First-principles data

Within r2SCAN, Cs2SnPbSe6 [P1] (+2% biaxial strain in the (001) plane) (remark: doubtful) is found to have a m_e* of 0.61 m_e.
Ga3B3As4P2 [P3m1] was studied in r2SCAN, where its m_e* equals 0.25 m_e.
monoclinic Ag2Al2S3Te [#5] (-0.8% [001] uniaxial strain) was studied in HSE06, where its m_e* equals 0.22 m_e.
orthorhombic AtIBr2 [#36] was studied in MGGAC (remark: doubtful), where its m_e* equals 0.26 m_e.
tetragonal YTaO4 [#115] (under 10 GPa pressure) was studied in GLLB-SC, where its m_e* equals 1.03 m_e.
Within r2SCAN, La2Pd2O7 [Fd-3m] is found to have a m_e* of 1.02 m_e.
trigonal ZnO [#156] (-2.4% [11-20] uniaxial strain) was studied in r2SCAN, where its m_e* equals 0.18 m_e. In experiments on unstrained ZnO (P63mc), the electron mass is 0.28 m_e (density-of-states).
monoclinic Ga2F3 [#12] was studied in GLLB-SC, where its m_e* equals 0.68 m_e.
Within TM, tetragonal Rb2FeBr5 [#107] (remark: not the ground state; doubtful) is found to have a m_e* of 3.79 m_e.
rhombohedral Na4CdAs2 [#166] was studied in HSE06, where its m_e* equals 0.17 m_e.
CCl3F [Pnma] (at 6 GPa) was studied in rVV10 (remark: doubtful), where its m_e* equals 2.62 m_e.
tetragonal CsAgCdTe2 [#119] was studied in WC, where its m_e* equals 0.14 m_e.
Within TASK, triclinic C18H4I4N4S4 [#2] (under 2 GPa pressure) (remark: doubtful) is found to have a m_e* of 1.88 m_e.
Within rVV10, monoclinic C5H13Cl3N2Zn [#4] (under 2 GPa pressure) is found to have a m_e* of 1.26 m_e.
Within TASK, 3R-AgGaO2 is found to have a m_e* of 0.38 m_e.
Within TASK, tetragonal Cs3NbO8 [#121] is found to have a m_e* of 4.09 m_e.
Within mBJ, CdMg7S6Se2 [P3m1] is found to have a m_e* of 0.42 m_e.
orthorhombic CsAgPdSe2 [#44] was studied in r2SCAN (remark: doubtful: the gap is so narrow that the bands may be inverted), where its m_e* equals 0.31 m_e.
Within PBEsol, MgHgZn2O4 [I-42m] (remark: doubtful: the gap is so narrow that the bands may be inverted) is found to have a m_e* of 0.09 m_e.
Within r2SCAN+D4, monoclinic C6H6S6 [#14] (+1.6% [010] uniaxial strain) is found to have a m_e* of 1.59 m_e.
Cu2AlBO4 [I-4] was studied in r2SCAN, where its m_e* equals 0.42 m_e.
Within mBEEF, trigonal Sr2MgH6 [#164] (+1% [11-20] uniaxial strain) (remark: doubtful) is found to have a m_e* of 0.45 m_e.
BaAlBO3F2 [P63/m] (at 12 GPa) was studied in r2SCAN, where its m_e* equals 0.94 m_e.
Within HSE06, zinc-blende BeSe [F-43m] (-2% biaxial strain in the (111) plane) is found to have a m_e* of 0.33 m_e.